Calculated properties

| formula | case | functional | remark | shift in adsorption energy vs. the clean surface (positive if weaker) [eV] |
|---|---|---|---|---|
| WOF₄ on Si-terminated tetragonal WSi₂(112) with 14.5 preadsorbed F atoms per nm² | simulation cell of 1.24 nm² in the surface plane | optB88-vdW//rev-vdW-DF2 | the same calculation in rev-vdW-DF2 missed its lab check on clean surfaces; the surface itself rearranges; the layer has a lower arrangement that the search missed; may include a further rebuilding of the surface; it binds differently on the clean surface | 0.03 |
| MoBr₄ on the (110) surface of molybdenum precovered with 10.7 CO species per nm² | simulation cell of 1.12 nm² in the surface plane | rev-vdW-DF2 | this method missed its lab check on clean surfaces; it may split as it lands; a ligand has nearly left the adsorbed molecule; an adsorbed state may be short-lived; it binds differently on the clean surface | 4.51 |
| HCOO on Ru(0001) precovered with C5HF6O2 (hfac) at 1.3 per nm² | 1.59 nm² cell, hfac: hexafluoroacetylacetonate | optB88-vdW//rev-vdW-DF2 | the same calculation in rev-vdW-DF2 missed its lab check on clean surfaces; the clean surface's cell may differ in width | -0.15 |
| OH/Ir(111) with 3.1 acac nm⁻² preadsorbed | 1.61 nm² cell, acac: acetylacetonate | r2SCAN+rVV10//rev-vdW-DF2 | the same calculation in rev-vdW-DF2 missed its lab check on clean surfaces; the layer rearranges into a lower form than its reference; an adsorbed state may be short-lived; the layer has a lower arrangement that the search missed; the search may have missed a lower arrangement of the layer; the clean surface's cell may differ in width | 0.00 |